Mn2S3 (space group R-3c), at 6 GPa by HSE → magnetization M 0.00 μB per atom
RaCrS2 (radium chromium sulfide) (space group P4/nmm, #129), ferromagnetic order by r²SCAN → magnetization M 1.00 μB per atom
intermetallic NbTaCo3Ir (space group R3m, #160) by r²SCAN → magnetization M 0.82 μB per atom
ZrFePb2O6 (zirconium iron lead oxide) (space group Fm-3m, #225) by r²SCAN → magnetization M 0.27 μB per atom
Sr2NiTeO6 (space group I4/m, #87) by LDA+U (remark: not the ground state) → magnetization M 0.20 μB per atom
intermetallic FeCoAl2 (space group I41/amd, #141) by LDA → magnetization M 0.11 μB per atom
fcc Fe (space group Fm-3m), -1.5% uniaxial strain along [110] by AM05 → magnetization M 2.36 μB per atom; vs expt.: Fe (fcc, Fm-3m): saturation moment per atom 2.5 μB (film, metastable fcc, epitaxial, high-spin, lattice constant 3.65 A)
intermetallic AlMo2Mn (space group F-43m, #216) by AM05 (remark: not the ground state) → magnetization M 0.47 μB per atom
intermetallic MnFe5Al4 (space group P4/mmm, #123) by GGA-PBEsol (remark: doubtful) → magnetization M 0.15 μB per atom
Mn2B2Al MAB phase by r2SCAN-L → magnetization M 0.16 μB per atom
intermetallic Mn3Ga5 (space group Pmmm, #47) by r²SCAN → magnetization M 1.24 μB per atom
Mo2Re2S3Te5 (space group P3m1, #156), external pressure of 1.5 GPa by HSE03 → magnetization M 0.08 μB per atom
CrAg3Te4 (chromium silver telluride) (space group Ima2, #46) by r²SCAN → magnetization M 0.32 μB per atom
intermetallic Ni3PtAu2Cu9 (space group Cm, #8) by r²SCAN → magnetization M 0.10 μB per atom
Ti2CrCN2 (space group Fmm2, #42), external pressure of 4 GPa by GGA-PBEsol → magnetization M 0.00 μB per atom
TiTaCoSi2 (titanium tantalum cobalt silicide) (space group I-4m2, #119) by r²SCAN → magnetization M 0.47 μB per atom